Computed values

Compound, Space group, Method, Remark, Enthalpy of mixing ΔH_mix from the R3c end members BiAlO₃ and BiMnO₃ [meV/atom]
Bi₂MnAlO₆, R3, PET-OMat-S (machine-learned potential), doubtful: the cell and its end members may not have kept one structure, 35.41